First-principles data

At the OFR2 level, a Cu dopant on a Fe site in orthorhombic Mn2FeCo (space group Pmm2, no. 25) (1-in-8 replacement) shows a density of states within about 0.4 eV of the Fermi level of 1.203 states/eV per atom.

At the vdW-DF2 level, a neutral vacancy on the Co sublattice in cubic NbRhCo4 (space group F-43m, no. 216) (24-atom host supercell) shows a density of states within about 0.4 eV of the Fermi level of 1.383 states/eV per atom, a spin polarisation near the Fermi level of -49.16 %, a net spin moment of the cell of 20.5 μB and a largest spin moment on one atom of 1.370 μB.

At the r2SCAN level, Se substituting for B in AlB2-type TaB2 (space group P6/mmm) (1 in 16) shows a density of states within about 0.4 eV of the Fermi level of 0.342 states/eV per atom.

According to rev-vdW-DF2, monoclinic RhSb3Se6S2 (space group C2/m, no. 12) has a density of states within about 0.4 eV of the Fermi level of 0.401 states/eV per atom and an energy of mixing from RhSb3S8 and RhSb3Se8 in the R-3m structure of 3.070 meV/atom.

According to PBEsol, rhombohedral Pt3Cu4 (space group R3, no. 146) has a density of states within about 0.4 eV of the Fermi level of 0.705 states/eV per atom, a shear modulus (Hill average) of 59.79 GPa, a Young's modulus (Hill average) of 164.1 GPa, an elastic constant C11 of 316.4 GPa, an elastic constant C12 of 176.4 GPa and an elastic constant C13 of 153.6 GPa.

According to r2SCAN, V3IrRh (space group Cmmm) has a density of states within about 0.4 eV of the Fermi level of 0.970 states/eV per atom and an energy of mixing from V3Rh2 and V3Ir2 in the I4/mmm structure of -5.925 meV/atom.

At the PBEsol level, triclinic Sc6Ge2PS3 (space group P-1, no. 2) shows a density of states within about 0.4 eV of the Fermi level of 0.282 states/eV per atom.

At the r2SCAN level, a Bi dopant on a Sb site (site 2 of 2) in tetragonal In4Sb3Se (space group I-42m, no. 121) (1-in-12 replacement) shows a density of states within about 0.4 eV of the Fermi level of 0.287 states/eV per atom.

At the PBEsol level, a neutral H interstitial defect in orthorhombic Mg8AuAl2 (space group Immm, no. 71) (44-atom host supercell) shows a density of states within about 0.4 eV of the Fermi level of 0.349 states/eV per atom.

According to HSE06, BaGaGe (space group P63/mmc) has a density of states within about 0.4 eV of the Fermi level of 0.382 states/eV per atom.

According to r2SCAN+D3(BJ), monoclinic HfZrTiTeSe5 (space group Cm, no. 8) has a density of states within about 0.4 eV of the Fermi level of 0.238 states/eV per atom and an energy of mixing from HfZrTiTe6 and HfZrTiSe6 in the Cm structure of 10.32 meV/atom.

At the HSE06 level, tetragonal LaSmN2 (space group P4/mmm, no. 123) (remark: doubtful: the run may have ended in a false, metastable or unconverged electronic or spin state) shows a density of states within about 0.4 eV of the Fermi level of 0.614 states/eV per atom, a spin polarisation near the Fermi level of 88.72 % and a largest spin moment on one atom of 5.237 μB.

At the r2SCAN+SOC level, a neutral Nb-on-Pt antisite defect in tetragonal NbMo4Pt2Cu (space group P-4m2, no. 115) (32-atom host supercell) shows a density of states within about 0.4 eV of the Fermi level of 0.714 states/eV per atom.

According to r2SCAN, Ta5CdS12 (space group P3) (far pair) has a density of states within about 0.4 eV of the Fermi level of 0.331 states/eV per atom.

According to HSE06, cubic NbPtCu4 (space group F-43m, no. 216) has a density of states within about 0.4 eV of the Fermi level of 0.343 states/eV per atom.

According to r2SCAN, TaFeCo4 (space group F-43m) has a density of states within about 0.4 eV of the Fermi level of 1.024 states/eV per atom, a spin polarisation near the Fermi level of -56.81 % and a largest spin moment on one atom of 2.992 μB.

According to r2SCAN+D3(BJ), Sr6Ru3O14 (space group P3) (remark: not the ground state) has a density of states within about 0.4 eV of the Fermi level of 0.234 states/eV per atom, a spin polarisation near the Fermi level of -96.79 % and a largest spin moment on one atom of 1.736 μB.

According to r2SCAN, a neutral vacancy on the Ta sublattice in orthorhombic Ta2W5Mo (space group Pbam, no. 55) (32-atom host supercell) has a density of states within about 0.4 eV of the Fermi level of 0.531 states/eV per atom.

According to HISS, a neutral Cu-on-Pt antisite (next to 10 Cu and 2 Pt) in Pt3Cu5 (space group Cmmm) (32-atom cell) has a density of states within about 0.4 eV of the Fermi level of 0.303 states/eV per atom.

According to BEEF-vdW, a neutral vacancy on the Ga sublattice in orthorhombic Ta5GaB2 (space group Fmmm, no. 69) (32-atom host supercell) has a density of states within about 0.4 eV of the Fermi level of 0.595 states/eV per atom.

At the r2SCAN level, a neutral vacancy on the C sublattice (next to 1 Cr and 5 Ti) in tetragonal CrTi3C2N2 (space group P4mm, no. 99) (32-atom host supercell) shows a density of states within about 0.4 eV of the Fermi level of 0.274 states/eV per atom, a spin polarisation near the Fermi level of -13.42 %, a net spin moment of the cell of 0.132 μB and a largest spin moment on one atom of 2.441 μB.

According to GFN1-xTB (tight binding), NbW3Se8 (space group Imm2) has a density of states within about 0.4 eV of the Fermi level of 0.359 states/eV per atom.

According to optB88-vdW, a Sn dopant on a Ta site in orthorhombic TaPd2 (space group Immm, no. 71) (1-in-9 replacement) has a density of states within about 0.4 eV of the Fermi level of 0.581 states/eV per atom.

According to r2SCAN, a neutral Si vacancy (site 2 of 3) in Ca2TiPt3Si4 (space group P-4m2) (40-atom cell) has a density of states within about 0.4 eV of the Fermi level of 0.477 states/eV per atom.